{"compound": "Tl2Mn(SO4)2·6H2O", "space_group": "P21/c, no. 14", "method": "r²SCAN+U+rVV10", "B/G ratio": 3.39, "longitudinal acoustic velocity [km/s]": 3.34, "shear-wave speed cs [km/s]": 1.54, "average acoustic velocity [km/s]": 1.73, "Debye temperature [K]": 234, "minimum lattice contribution to the thermal conductivity [W m⁻¹ K⁻¹]": 0.73}
{"compound": "europium orthoniobate", "space_group": "I41/a, no. 88", "method": "DFT-r2SCAN", "magnetization [T]": 0.91}
{"compound": "Y3Pt12Zn", "space_group": "P4/mmm", "method": "DFT-r2SCAN", "principal EFG component Vzz at the Zn site [×10²¹ V/m²]": -0.42, "zinc electric field gradient (EFG) asymmetry parameter": 0.00, "magnitude of the Zn quadrupole coupling constant [MHz]": 1.24, "highest ν_NQR(Zn) [MHz]": 0.373}
{"compound": "C17H18N4S", "space_group": "P-1", "method": "r²SCAN + SOC", "magnitude of the valence-band spin splitting [meV]": 0.00, "coefficient α of the SOC-induced valence-band spin splitting [eV Å]": 0.00, "conduction band spin-splitting energy [meV]": 0.00, "spin-splitting strength α in the conduction band [eV Å]": 0.00}
{"compound": "CsAg(NO3)2", "space_group": "C2/m", "method": "DFT-r2SCAN", "B/G ratio": 3.34, "longitudinal acoustic velocity [km/s]": 2.82, "shear-wave speed cs [km/s]": 1.30, "average acoustic velocity [km/s]": 1.47, "Debye temperature [K]": 175, "minimum lattice contribution to the thermal conductivity [W m⁻¹ K⁻¹]": 0.48}
{"compound": "Cs2Ni3PuF12", "space_group": "C2/m, no. 12", "method": "r²SCAN+U", "distance between the nearest nickel and fluorine atoms [Å]": 1.96, "distance between the nearest plutonium and fluorine atoms [Å]": 2.18, "distance between the nearest cesium and fluorine atoms [Å]": 3.18}
{"compound": "Na2AgAsSe4", "space_group": "I-4, no. 82", "method": "r²SCAN+rVV10 shifted to the HSE06 gap", "calculated onset–gap separation (E_onset − E_gap) [eV]": 0.01, "photon energy at which the direct absorption coefficient reaches 10 μm⁻¹ [eV]": 2.07, "direct optical absorption coefficient α at λ = 589 nm [per μm]": 17, "ideal solar cell efficiency η (thickness L = 0.5 μm, direct absorption) [%]": 32.1}
{"compound": "In2WO6", "space_group": "P212121", "method": "DFT-r2SCAN", "energy above the ground-state hull [meV per atom]": 15, "cohesion energy [eV per atom]": 5.35, "volumetric mass density [g/cm3]": 7.62, "ΔEf with SOC [eV per atom]": -2.035}